r²SCAN + T-matrix and Boltzmann transport run on wurtzite GaN in P63mc, Zr on Ga's site, charge +1, no free-carrier scattering, averaged over directions (remark: this method missed its lab check on dopants that give free carriers; the defect's scattering is probably a little low) finished: concentration of defects at which the phonon thermal conductivity at 300 K falls by 10% = 1.5e+19 per cm³, concentration of defects at which the phonon thermal conductivity at 300 K falls by 50% = 2e+20 per cm³
r²SCAN-D4//ωB97X-D3(BJ) run on dissociative electron capture by gaseous GaHF₂ to give GaF₂ + H⁻ (remark: not checked against measurements) finished: thermochemical reaction threshold ΔE(0 K) = 2.60 eV